formula & space group & theory & conduction-band effective mass [m_0] \\
\hline
orthorhombic cadmium diphosphide & - & DFT (r2SCAN) & 0.51 \\
Fr2AsOF5 & I4mm & hybrid DFT (HSE06) & 0.55 \\